{"formula": "HoZn3", "sg": "Pnma", "xc": "r2SCAN", "elastic stiffness C11 [GPa]": 114, "elastic stiffness C12 [GPa]": 61.4, "elastic stiffness C13 [GPa]": 65.9, "elastic stiffness C22 [GPa]": 155, "elastic stiffness C23 [GPa]": 46.4, "elastic stiffness C33 [GPa]": 140}
{"formula": "Mn3Cr2Nb(PO4)6", "sg": "P1", "xc": "r2SCAN+U", "elastic stiffness C44 [GPa]": 48.3, "elastic stiffness C55 [GPa]": 46.4, "elastic stiffness C66 [GPa]": 44.8, "elastic stiffness C14 [GPa]": -9.5, "elastic stiffness C15 [GPa]": -12.8, "elastic stiffness C16 [GPa]": -13.1}
{"formula": "Nb5Au", "sg": "Cmmm", "xc": "r2SCAN", "elastic stiffness C11 [GPa]": 260, "elastic stiffness C12 [GPa]": 132, "elastic stiffness C13 [GPa]": 149, "elastic stiffness C22 [GPa]": 289, "elastic stiffness C23 [GPa]": 148, "elastic stiffness C33 [GPa]": 263}
{"formula": "SbPO2F6", "sg": "P-1", "xc": "r2SCAN+rVV10", "elastic stiffness C44 [GPa]": 8.9, "elastic stiffness C55 [GPa]": 9.7, "elastic stiffness C66 [GPa]": 5.8, "elastic stiffness C14 [GPa]": 0.6, "elastic stiffness C15 [GPa]": -3.8, "elastic stiffness C16 [GPa]": -0.8}
{"formula": "BaMn4Se8", "sg": "R-3m", "xc": "r2SCAN+rVV10", "elastic stiffness C11 [GPa]": 67.1, "elastic stiffness C12 [GPa]": 24.8, "elastic stiffness C13 [GPa]": 11.9, "elastic stiffness C33 [GPa]": 39.0, "elastic stiffness C44 [GPa]": 2.8, "elastic stiffness C14 [GPa]": 3.2}
{"formula": "HoCoSn", "sg": "Pnma", "xc": "r2SCAN", "elastic stiffness C44 [GPa]": 58.7, "elastic stiffness C55 [GPa]": 55.7, "elastic stiffness C66 [GPa]": 56.5}
{"formula": "Au3Sn2Bi2", "sg": "C2/m", "xc": "r2SCAN+rVV10", "elastic stiffness C46 [GPa]": 2.3}
{"formula": "MgV2O2F6", "sg": "P1", "xc": "r2SCAN+U", "elastic stiffness C11 [GPa]": 73.1, "elastic stiffness C12 [GPa]": 16.8, "elastic stiffness C13 [GPa]": 23.8, "elastic stiffness C22 [GPa]": 73.1, "elastic stiffness C23 [GPa]": 27.3, "elastic stiffness C33 [GPa]": 61.7}
{"formula": "HfCo6Ga6", "sg": "Immm", "xc": "r2SCAN", "elastic stiffness C11 [GPa]": 264, "elastic stiffness C12 [GPa]": 70.5, "elastic stiffness C13 [GPa]": 117, "elastic stiffness C22 [GPa]": 332, "elastic stiffness C23 [GPa]": 68.6, "elastic stiffness C33 [GPa]": 282}
{"formula": "FeAs4", "sg": "C2/m", "xc": "r2SCAN", "elastic stiffness C44 [GPa]": 81.4, "elastic stiffness C55 [GPa]": 111, "elastic stiffness C66 [GPa]": 71.6, "elastic stiffness C15 [GPa]": 13.0, "elastic stiffness C25 [GPa]": -20.6, "elastic stiffness C35 [GPa]": 16.6}
{"formula": "CaFeF5", "sg": "P21/c", "xc": "r2SCAN+U", "elastic stiffness C11 [GPa]": 61.6, "elastic stiffness C12 [GPa]": 52.8, "elastic stiffness C13 [GPa]": 34.1, "elastic stiffness C22 [GPa]": 97.1, "elastic stiffness C23 [GPa]": 35.9, "elastic stiffness C33 [GPa]": 116}
{"formula": "CaMgSi", "sg": "P21/m", "xc": "r2SCAN", "elastic stiffness C44 [GPa]": 48.7, "elastic stiffness C55 [GPa]": 43.8, "elastic stiffness C66 [GPa]": 49.9, "elastic stiffness C15 [GPa]": -2.5, "elastic stiffness C25 [GPa]": 1.2, "elastic stiffness C35 [GPa]": 0.5}
{"formula": "ScPdAgZn", "sg": "F-43m", "xc": "r2SCAN", "elastic stiffness C11 [GPa]": 135, "elastic stiffness C12 [GPa]": 107, "elastic stiffness C44 [GPa]": 47.9}
{"formula": "Ti3W", "sg": "Cmcm", "xc": "r2SCAN", "elastic stiffness C11 [GPa]": 171, "elastic stiffness C12 [GPa]": 141, "elastic stiffness C13 [GPa]": 112, "elastic stiffness C22 [GPa]": 177, "elastic stiffness C23 [GPa]": 121, "elastic stiffness C33 [GPa]": 226}
{"formula": "HfTi2N3", "sg": "Immm", "xc": "r2SCAN", "elastic stiffness C44 [GPa]": 149, "elastic stiffness C55 [GPa]": 218, "elastic stiffness C66 [GPa]": 156}
{"formula": "LaRuIrGe2", "sg": "I-4m2", "xc": "r2SCAN", "elastic stiffness C11 [GPa]": 254, "elastic stiffness C12 [GPa]": 103, "elastic stiffness C13 [GPa]": 83.0, "elastic stiffness C33 [GPa]": 185, "elastic stiffness C44 [GPa]": 80.1, "elastic stiffness C66 [GPa]": 104}